HSEsol gives SrPbSe2 [P4/mmm] a theoretical electronic band gap of 1.25 eV.
r2SCAN meta-GGA predicts that Y2HfTi3Ir4 [#21] (+1.6% uniaxial strain parallel to [100]) has a maximum first-shell Hf–neighbour separation r_max of 2.618 Å and an average transverse strain of -0.514 %.
vdW-DF gives TiV2S4Se2 [P-3m1] a theoretical electronic band gap of 0.00 eV.
r2SCAN meta-GGA predicts that Lu4S [R-3m] (remark: without LO-TO splitting) has a highest phonon wavenumber at q = 0 (without LO–TO splitting) of 294 cm-1.